Calculated properties

With AMSET (on r²SCAN's bands), we obtain for erbium orthoborate (C2/c, monoclinic) a mobility of electrons in the cell of 9.3 cm²/(V s) and a mobility of holes in the cell of 4.4 cm²/(V s).
Calculations on Sr5Bi2Se2S6 (P-3m1) with AMSET (on r²SCAN's bands) yield a mobility of electrons in the cell of 28.8 cm²/(V s) and a mobility of holes in the cell of 14.1 cm²/(V s).
Calculations on InAsSe (Pnma, orthorhombic) with AMSET (on r²SCAN's bands) yield a mobility of electrons in the cell of 274.5 cm²/(V s) and a mobility of holes in the cell of 61.7 cm²/(V s).
Calculations on SiAs₄Se₈ (F4̄3m, cubic) with AMSET (on r²SCAN's bands) yield a mobility of electrons in the cell of 175.1 cm²/(V s) and a mobility of holes in the cell of 47.2 cm²/(V s).
Calculations on half-Heusler TiPtGe (F-43m) with AMSET (on r²SCAN's bands) yield a mobility of electrons in the cell of 185.4 cm²/(V s) and a mobility of holes in the cell of 65.2 cm²/(V s).
Calculations on Ca₂PbSnTe₄ (R3̄m, rhombohedral) (light: sun, lifetime: 1, gap: HSE06, bands: semilocal) with AMSET (on r²SCAN's bands) yield a mobility of electrons in the cell of 34.4 cm²/(V s) and a mobility of holes in the cell of 54.7 cm²/(V s).
With AMSET (on r²SCAN's bands), we obtain for CuTaS3 (Pnma) a mobility of electrons in the cell of 19.0 cm²/(V s) and a mobility of holes in the cell of 16.7 cm²/(V s).
Calculations on GeAs2S6 (R3) with AMSET (on r²SCAN's bands) yield a mobility of electrons in the cell of 134.9 cm²/(V s) and a mobility of holes in the cell of 6.8 cm²/(V s).
Calculations on Cd₃Te₂S (Imm2, orthorhombic) (light: lamp, lifetime: 1, gap: HSE06, bands: semilocal) with AMSET (on r²SCAN's bands) yield a mobility of electrons in the cell of 477.4 cm²/(V s) and a mobility of holes in the cell of 65.3 cm²/(V s).
With AMSET (on r²SCAN's bands), we obtain for BaSnS3 (Pnma) a mobility of electrons in the cell of 19.4 cm²/(V s) and a mobility of holes in the cell of 9.6 cm²/(V s).
With AMSET (on r²SCAN's bands), we obtain for Bi₂CdO₅ (Pbca, orthorhombic) a mobility of electrons in the cell of 53.4 cm²/(V s) and a mobility of holes in the cell of 2.1 cm²/(V s).
With AMSET (on r²SCAN's bands), we obtain for ScAlTe₃ (Cmc2₁, orthorhombic) a mobility of electrons in the cell of 45.0 cm²/(V s) and a mobility of holes in the cell of 112.6 cm²/(V s).